formula  symmetry  system  functional  remark  result  experiment
trigonal NbWSe2Te2  P3m1  biaxially strained by -2% in the (0001) plane  DFT (LDA)  -  density of states within about 0.2 eV of the Fermi energy 0.718 states/eV per atom; energy difference ΔE with respect to the unstrained lattice 11.23 meV atom⁻¹; average in-plane stress (tensile positive) -3.741 GPa  -
orthorhombic TaSi  Cmmm  -  DFT-PBE  -  density of states within about 0.2 eV of the Fermi energy 0.404 states/eV per atom; Fermi-surface average of vF 8.378 10⁵ m/s  -
body-centered cubic potassium metal  -  -  DFT-PBEsol  -  density of states within about 0.2 eV of the Fermi energy 0.750 states/eV per atom; Fermi-surface average of vF 8.130 10⁵ m/s; unscreened plasma energy averaged over polarisation directions 4.225 eV; directionally averaged resistivity–mean free path product 21.84 10⁻¹⁶ Ω m²  plasma energy 3.9 eV
rhombohedral ordered Cd0.5Zn0.5Te  R-3m  lattice fixed to that of PbZnTe2  vdW-DF-cx  -  density of states within about 0.2 eV of the Fermi energy 0.482 states/eV per atom; Fermi-surface average of vF 4.675 10⁵ m/s  -
orthorhombic ordered W0.6Mo0.4  Fmmm  biaxially strained by -2% in the (001) plane  WC  -  density of states within about 0.2 eV of the Fermi energy 0.536 states/eV per atom  -
rhombohedral IrNiSi4  R-3m  -  SCAN  -  density of states within about 0.2 eV of the Fermi energy 0.200 states/eV per atom  -
orthorhombic ordered NbAs0.25P0.75  Pmm2  +1.5% [010] uniaxial strain, lateral dimensions fixed  DFT-PBEsol  doubtful  density of states within about 0.2 eV of the Fermi energy 0.138 states/eV per atom  -
tetragonal TaNb2W4Al  P4/mmm  -  DFT (LDA)  -  density of states within about 0.2 eV of the Fermi energy 0.899 states/eV per atom  -
PtCu3  Pm-3m  at 2.5 GPa  revPBE  doubtful  density of states within about 0.2 eV of the Fermi energy 0.417 states/eV per atom; Fermi-surface average of vF 5.635 10⁵ m/s  -
InCN2  P63/mmc  -  optB88-vdW  doubtful  density of states within about 0.2 eV of the Fermi energy 0.230 states/eV per atom  -
hexagonal ReB2  P63/mmc  -  SCAN  -  density of states within about 0.2 eV of the Fermi energy 0.193 states/eV per atom  -
monoclinic CoNiGeSi  Pm  -2.4% [100] uniaxial strain, lateral dimensions fixed  DFT-PBEsol  -  density of states within about 0.2 eV of the Fermi energy 0.325 states/eV per atom; energy difference ΔE with respect to the unstrained lattice 6.959 meV atom⁻¹; uniaxial stress (tension positive) -7.520 GPa  -